Simulation summary

HfZr2SeSTe4 (Cm)
functional: HSE06+D3(BJ)
remark: doubtful: it includes the strain energy of another functional's geometry
ΔE$_{mix}$ vs. Cm HfZr$_2$Se$_2$Te$_4$ and Cm HfZr$_2$S$_2$Te$_4$: 1.418 meV per atom